Computed values

compound, space group, case, functional, enthalpy of formation [eV/atom]
TiGaYS5, No. 2, no spin, r2SCAN+rVV10, -1.48
Sn4ZnLi10Te5Se9, No. 146, -, HSEsol, -0.78